formula, case, theory, result
the transition state of the gas-phase protolysis RuOF4 + HBr → RuOBrF3 + HF, singlet path, ωB97X-D3(BJ), length of the developing hydrogen–fluorine bond 1.46 Å; Mayer bond index for the forming H-F bond 0.16
pre-reaction complex of the gas-phase protolysis Nb(CH3O)3F2 + CH3OH → Nb(CH3O)4F + HF, singlet spin state, ωB97X-D3(BJ), r(H–F) for the bond made in the reaction 2.12 Å; hydrogen-fluorine bond order from Mayer analysis for the bond that the reaction forms 0.00
TS for gas-phase protolytic ligand exchange between WF6 and CH3C(O)OH forming W(CH3C(O)O)F5 with release of HF, on the singlet surface, ωB97X-V, length of the developing hydrogen–fluorine bond 0.97 Å; Mayer bond index for the forming H-F bond 0.84
gas-phase protonolysis TS for Nb(OH)2F3 + H2O → Nb(OH)3F2 + HF, on the singlet surface, ωB97X-D3(BJ), length of the developing hydrogen–fluorine bond 1.02 Å; Mayer bond index for the forming H-F bond 0.70
pre-reaction complex of the gas-phase protolysis SiF4 + (CH3)3CNH2 → SiF3NHC(CH3)3 + HF, singlet spin state, ωB97X-D3(BJ), r(H–F) for the bond made in the reaction 2.34 Å; hydrogen-fluorine bond order from Mayer analysis for the bond that the reaction forms 0.00
gas-phase protonolysis TS for ReF6 + H2O2 → Re(OOH)F5 + HF, reaction path with 2S+1 = 2, ωB97X-D3(BJ), length of the developing hydrogen–fluorine bond 1.03 Å; Mayer bond index for the forming H-F bond 0.68
pre-reaction complex of the gas-phase protolysis W(OH)2F4 + H2O → W(OH)3F3 + HF, singlet spin state, ωB97X-D3(BJ), r(H–F) for the bond made in the reaction 2.13 Å; hydrogen-fluorine bond order from Mayer analysis for the bond that the reaction forms 0.02
pre-reaction complex of the gas-phase protolysis Mo(NH2)2F4 + NH3 → Mo(NH2)3F3 + HF, singlet spin state, ωB97X-D3(BJ), r(H–F) for the bond made in the reaction 2.19 Å; hydrogen-fluorine bond order from Mayer analysis for the bond that the reaction forms 0.00
gas-phase protonolysis TS for MoF5 + CH3OH → Mo(CH3O)F4 + HF, reaction path with 2S+1 = 2, ωB97X-D3(BJ), length of the developing hydrogen–fluorine bond 1.11 Å; Mayer bond index for the forming H-F bond 0.56
"reactant complex (RC) for AlF3 + CH3C(O)OH → Al(CH3C(O)O)F2 + HF (protolysis, gas phase)", singlet spin state, ωB97X-D3(BJ), r(H–F) for the bond made in the reaction 1.56 Å; hydrogen-fluorine bond order from Mayer analysis for the bond that the reaction forms 0.14